HSE06 on r2SCAN geometries predicts that a Ga atom (bonded to 4 O; 2.66 Å from the defect) at an O vacancy with one H 2.0 Å away (charge -1; as H on metal; the missing O was bonded to 2 Ga and 2 Zn; the metals nearest to the vacant site are Ga at 1.5 Å, Zn at 1.6 Å, Ga at 2.0 Å, Zn at 2.7 Å and Zn at 2.8 Å) in amorphous GaZnO_x (Ga/Zn = 2/1) (remark: such values missed their lab check; a learned potential made the glass; metals trap two of the electrons; the sign means little, as η is near 1) has a ⁷¹Ga quadrupolar coupling constant C_Q of -12.4 MHz.
LAK on r2SCAN geometries predicts that a Ga atom (bonded to 4 O; to 5 O without the defect; 2.35 Å from the defect) at an O vacancy (charge 0; the missing O was bonded to 3 Ga; nearest metals Ga at 1.5 Å, Ga at 1.5 Å, Ga at 2.4 Å, Ga at 2.9 Å and Ga at 3.3 Å) in amorphous Ga-Zn oxide (Ga:Zn = 5:1) (remark: such values missed their lab check; a learned potential made the glass) has a ⁷¹Ga quadrupolar coupling constant C_Q of 26.5 MHz.
r²SCAN predicts that a Ga atom (neighbours O at 1.82, 1.86 and 2.01 Å; H at 1.52 Å; nearest metal Ga at 2.97 Å; 1.52 Å from the defect) at interstitial H (charge -1; as H on metal; nearest metals Ga at 1.5 Å, Ga at 2.2 Å, Ga at 2.6 Å, Ga at 3.2 Å and Ga at 3.3 Å) in amorphous InGaO_x (In/Ga = 1/5) (remark: such values missed their lab check; a learned potential made the glass; usually not the lowest form at this charge) has a ⁷¹Ga quadrupolar coupling constant C_Q of 33.7 MHz and a ηQ of 0.59.